First-principles data

CHCHCCHO* on Cu(111) was studied in rev-vdW-DF2, where its net Bader charge of the adsorbate equals -1.06 e, its adsorbate-induced work function change, one adsorbate per 0.9 nm² equals -0.38 eV and its highest unscaled harmonic adsorbate frequency ω_max equals 2951 cm⁻¹. pyridine adsorbed on diamond(100)-(2×1), with one H on each dimer atom (coverage 0.99 per nm², intact) was studied in r2SCAN+rVV10, where its net Bader charge of the adsorbate equals 0.00 e and its VL shift upon adsorption equals -0.05 eV. Within r2SCAN+rVV10, HF* on rutile SnO₂(110) fluorinated with 4.7 on-top and 4.7 bridging F per nm² (molecular adsorption, coverage 0.78 nm⁻²) is found to have a net Bader charge of the adsorbate of -0.01 e and a VL shift upon adsorption of 0.01 eV. Within rev-vdW-DF2, CH3C(CH)OH adsorbed on Rh(111) is found to have a net Bader charge of the adsorbate of -0.21 e, an adsorbate-induced work function change, one adsorbate per 1.01 nm² of -0.86 eV and a highest unscaled harmonic adsorbate frequency ω_max of 3511 cm⁻¹. NF₃ adsorbate on an unpassivated Si₀.₅Ge₀.₅(100) substrate, p(2×2) buckled-dimer reconstruction (molecular adsorption, coverage 0.82 nm⁻²) was studied in r2SCAN+rVV10 (remark: one random arrangement of the alloy; at best metastable, as a reacted form is lower in r2SCAN+rVV10), where its net Bader charge of the adsorbate equals -0.07 e and its VL shift upon adsorption equals -0.27 eV. Within rev-vdW-DF2, SiF₂N(CH₃)₂(ads) on CoSi₂(110) with Co/Si termination is found to have a net Bader charge of the adsorbate of -0.17 e, an adsorbate-induced work function change, one adsorbate per 1.21 nm² of -0.33 eV and a highest unscaled harmonic adsorbate frequency ω_max of 3019 cm⁻¹. Within r2SCAN+rVV10, C2H6 adsorbed on α-cristobalite SiO2(101) with 4.9 Si-CH3 per nm² (coverage 0.61 per nm², intact) is found to have a net Bader charge of the adsorbate of 0.00 e and a VL shift upon adsorption of 0.01 eV. Within rev-vdW-DF2, NH₃ on CH₂CHCH₂/Mo(110) at a precoverage of 1.8 CH₂CHCH₂/nm² (supercell area of 1.12 nm²) is found to have a net Bader charge of the adsorbate of 0.04 e, a work-function difference between the surface with and without the adsorbate of -0.52 eV and a highest unscaled harmonic adsorbate frequency ω_max of 3422 cm⁻¹. Within rev-vdW-DF2, the Al(C₂H₅)₃/Al₃Sc(111) adsorption system (Al/Sc-terminated, precovered with 10.3 Sc atoms nm⁻²) (supercell area of 1.16 nm²) (remark: the surface itself rearranges) is found to have a net Bader charge of the adsorbate of -1.90 e, a work-function difference between the surface with and without the adsorbate of -0.85 eV and a highest unscaled harmonic adsorbate frequency ω_max of 3006 cm⁻¹. CCC(CH₃)CO* on Ru(10-15) was studied in rev-vdW-DF2, where its net Bader charge of the adsorbate equals -1.30 e, its adsorbate-induced work function change, one adsorbate per 1.35 nm² equals -0.06 eV and its highest unscaled harmonic adsorbate frequency ω_max equals 3033 cm⁻¹. butanal adsorbed on hydroxylated monoclinic HfO2(-111), with 2.3 terminal OH and 2.3 bridging OH per nm² (molecular adsorption, coverage 0.76 nm⁻²) was studied in r2SCAN+rVV10 (remark: a bond of the surface opens), where its net Bader charge of the adsorbate equals -0.13 e and its VL shift upon adsorption equals -0.04 eV. SiCH₃ surface species on a NiSi₂(111) slab with silicon termination was studied in rev-vdW-DF2, where its net Bader charge of the adsorbate equals 0.25 e, its adsorbate-induced work function change, one adsorbate per 1.15 nm² equals -0.35 eV and its highest unscaled harmonic adsorbate frequency ω_max equals 3039 cm⁻¹. SiHCl2 adsorbed on Mo/Si-terminated tetragonal MoSi2(110) was studied in rev-vdW-DF2, where its net Bader charge of the adsorbate equals -0.60 e, its adsorbate-induced work function change, one adsorbate per 1.25 nm² equals 0.27 eV and its highest unscaled harmonic adsorbate frequency ω_max equals 2077 cm⁻¹. CH₃NCH on CsCl-type RuSi(110) terminated by both Ru and Si was studied in rev-vdW-DF2, where its net Bader charge of the adsorbate equals -0.27 e, its adsorbate-induced work function change, one adsorbate per 0.97 nm² equals -0.77 eV and its highest unscaled harmonic adsorbate frequency ω_max equals 3002 cm⁻¹. AlMe3 adsorbed on bare zinc-blende ZnS(110) (coverage 0.82 per nm², intact) was studied in r2SCAN+rVV10, where its net Bader charge of the adsorbate equals 0.23 e and its VL shift upon adsorption equals -0.34 eV. EtSH adsorbed on bare hexagonal La2O3(0001) (molecular adsorption, coverage 0.83 nm⁻²) was studied in r2SCAN+rVV10 (remark: at best metastable, as a reacted form is lower in r2SCAN+rVV10), where its net Bader charge of the adsorbate equals 0.01 e and its VL shift upon adsorption equals -0.23 eV. Ru(PF₃)₃ surface species on a RuAl(100) slab with aluminum termination was studied in rev-vdW-DF2 (remark: some starts fell apart, so it may be short-lived), where its net Bader charge of the adsorbate equals -1.89 e, its adsorbate-induced work function change, one adsorbate per 1.61 nm² equals 1.15 eV and its highest unscaled harmonic adsorbate frequency ω_max equals 844 cm⁻¹. EtNH2 adsorbed on bare Ir(111) (coverage 0.98 per nm², intact) was studied in r2SCAN+rVV10, where its net Bader charge of the adsorbate equals 0.23 e and its ΔΦ_ads equals -1.29 eV. Within r2SCAN+rVV10, HCHO adsorbed on β-Si3N4(0001) with 6.0 NH2 and 6.0 NH per nm² (coverage 0.67 per nm², intact) (remark: at best metastable, as a reacted form is lower in r2SCAN+rVV10) is found to have a net Bader charge of the adsorbate of -0.06 e and a VL shift upon adsorption of 0.36 eV. Within rev-vdW-DF2, Ti(N(CH3)2)4 adsorbed on Si-terminated C54-TiSi2(111) precovered with 8.8 Si per nm² (1.82 nm² cell) (remark: the search may have missed a lower arrangement of the layer) is found to have a net Bader charge of the adsorbate of -0.09 e, a work-function difference between the surface with and without the adsorbate of -1.03 eV and a highest unscaled harmonic adsorbate frequency ω_max of 3026 cm⁻¹. Within r2SCAN+rVV10, O2 adsorbed on bare amorphous InGaZnO4 (coverage 0.86 per nm², intact) (remark: one small patch, and a learned potential made the glass) is found to have a net Bader charge of the adsorbate of -0.01 e, a VL shift upon adsorption of -0.18 eV and an adsorbate magnetic moment, Hirshfeld spin analysis, magnitude of 1.93 Bohr magnetons. Within r2SCAN+rVV10, MgCp2 adsorbed on 4H-SiC(0001), with one OH on each top Si atom (molecular adsorption, coverage 1.02 nm⁻²) (remark: an idealized termination) is found to have a net Bader charge of the adsorbate of 0.01 e and a VL shift upon adsorption of -0.07 eV. Within rev-vdW-DF2, Al(CH₂CHCH₂)(N(CH₃)₂) surface species on Al/Co-terminated CoAl(110) is found to have a net Bader charge of the adsorbate of -0.10 e, an adsorbate-induced work function change, one adsorbate per 0.91 nm² of -1.22 eV and a highest unscaled harmonic adsorbate frequency ω_max of 2979 cm⁻¹. Hf(NEtMe)4 adsorbed on bare NiSi(010), in the setting Pnma, whose b is the shortest axis (molecular adsorption, coverage 0.44 nm⁻²) was studied in r2SCAN+rVV10 (remark: the thin slab distorts; the surface is metastable, as it has a lower form), where its net Bader charge of the adsorbate equals -0.29 e and its ΔΦ_ads equals -1.38 eV. NEt3 adsorbed on Si(100)-(2×1), with one Cl on each dimer atom (molecular adsorption, coverage 0.85 nm⁻²) was studied in r2SCAN+rVV10, where its net Bader charge of the adsorbate equals 0.03 e and its VL shift upon adsorption equals -0.25 eV. Within r2SCAN+rVV10, BuPO3H2 adsorbed on amorphous Al2O3 with 7.2 OH per nm² (molecular adsorption, coverage 0.45 nm⁻²) (remark: one small patch, and a learned potential made the glass; the surface is metastable, as it has a lower form) is found to have a net Bader charge of the adsorbate of -0.10 e and a VL shift upon adsorption of -0.27 eV. Within r2SCAN+rVV10, AlEt3 adsorbed on Ge(100)-(2×1), with one Cl on each dimer atom (molecular adsorption, coverage 0.78 nm⁻²) (remark: at best metastable, as a reacted form is lower in r2SCAN+rVV10) is found to have a net Bader charge of the adsorbate of 0.03 e and a VL shift upon adsorption of 0.17 eV. Within rev-vdW-DF2, Nb(CH3)Cl2 adsorbed on Si-terminated NbSi2(10-12) (remark: the surface itself rearranges) is found to have a net Bader charge of the adsorbate of -0.23 e, an adsorbate-induced work function change, one adsorbate per 1.53 nm² of 0.15 eV and a highest unscaled harmonic adsorbate frequency ω_max of 3022 cm⁻¹. O₂ on clean anatase TiO₂(101) (molecular adsorption, coverage 0.86 nm⁻²) was studied in r2SCAN+rVV10, where its net Bader charge of the adsorbate equals -0.01 e, its VL shift upon adsorption equals -0.15 eV and its adsorbate magnetic moment, Hirshfeld spin analysis, magnitude equals 1.95 Bohr magnetons. 1,3-dimethylimidazol-2-ylidene adsorbed on TiN(111), with a full layer of O in the places of the next N, and H on one O in three (coverage 1.08 per nm², intact) was studied in r2SCAN+rVV10 (remark: the search probably missed a loosely bound state; an idealized termination; at best metastable, as a reacted form is lower in r2SCAN+rVV10; a bond of the surface opens), where its net Bader charge of the adsorbate equals 1.30 e and its ΔΦ_ads equals -2.04 eV. SiF₂N(CH₃)₂ adsorbed on Si-terminated MnP-type RhSi(011) (axes b < a < c) was studied in rev-vdW-DF2, where its net Bader charge of the adsorbate equals -0.04 e, its adsorbate-induced work function change, one adsorbate per 1.58 nm² equals -0.41 eV and its highest unscaled harmonic adsorbate frequency ω_max equals 3025 cm⁻¹. Within r2SCAN+rVV10, adsorbed RuO₄ on an isolated S-deficient MoS₂ monolayer, one out of every 16 upper-face S atoms being absent (molecular adsorption, coverage 0.72 nm⁻²) (remark: at best metastable, as a reacted form is lower in r2SCAN+rVV10) is found to have a net Bader charge of the adsorbate of -0.15 e and a VL shift upon adsorption of 0.18 eV.